dimerized Si(100) (2×1) with one Si-Cl bond on every dimer atom vs. a-SiO₂ with [OH] = 4.1 nm⁻², initial uptake of SiH4 with no inhibitor, precursor gas at 10 Pa
functional: transition-state theory on r2SCAN+rVV10 (no better than guessing on published processes)
remark: this method missed its lab check on sticking probabilities; first steps on ideal surfaces, not a film's selectivity; one patch of a glass that a learned potential made; the limits are for a further step that takes 1 s or no time; the slab has a lower form; this approach missed its lab check on selectivity
lower limit of log10 of the uptake rate on Cl-terminated Si over that on SiO2 (400 °C): -9.7
lower limit of log10 of the uptake rate on Cl-terminated Si over that on SiO2 (500 °C): -10.1
lower limit of log10 of the uptake rate on Cl-terminated Si over that on SiO2 (600 °C): -10.5
upper limit of log10 of the uptake rate on Cl-terminated Si over that on SiO2 (400 °C): -2.3
upper limit of log10 of the uptake rate on Cl-terminated Si over that on SiO2 (500 °C): -1.9
upper limit of log10 of the uptake rate on Cl-terminated Si over that on SiO2 (600 °C): -1.6